DFT results

Compound	Symmetry	Functional	Calculated band gap by G0W0 [eV]
cesium tin fluoride (Cs3SnF5)	Ibam, no. 72	G0W0@r²SCAN	4.73